DFT results

At the r²SCAN level, cubic Fe2IrAl in #216 shows a Fe 3d projected DOS at the Fermi level (states/eV per Fe atom) of 0.90, an Ir 5d projected DOS at the Fermi level (states/eV per Ir atom) of 0.50 and an Al 3p projected DOS at the Fermi level (states/eV per Al atom) of 0.17.

At the r²SCAN+rVV10 level, monoclinic BaPt2SnBi in #11 shows a Ba 5d projected DOS at the Fermi level (states/eV per Ba atom) of 0.32, a Pt 5d projected DOS at the Fermi level (states/eV per Pt atom) of 0.29, a Sn 5s projected DOS at the Fermi level (states/eV per Sn atom) of 0.070, a Sn 5p projected DOS at the Fermi level (states/eV per Sn atom) of 0.48, a Bi 6s projected DOS at the Fermi level (states/eV per Bi atom) of 0.058 and a Bi 6p projected DOS at the Fermi level (states/eV per Bi atom) of 0.43.

At the r²SCAN level, rhombohedral BaPdSn2 in #166 shows a Ba 5d projected DOS at the Fermi level (states/eV per Ba atom) of 0.53, a Pd 4d projected DOS at the Fermi level (states/eV per Pd atom) of 0.12, a Sn 5s projected DOS at the Fermi level (states/eV per Sn atom) of 0.016 and a Sn 5p projected DOS at the Fermi level (states/eV per Sn atom) of 0.32.

At the r²SCAN level, rhombohedral Ca4Pd2Pt in #166 shows a Ca 3d projected DOS at the Fermi level (states/eV per Ca atom) of 0.40, a Pd 4d projected DOS at the Fermi level (states/eV per Pd atom) of 0.094 and a Pt 5d projected DOS at the Fermi level (states/eV per Pt atom) of 0.12.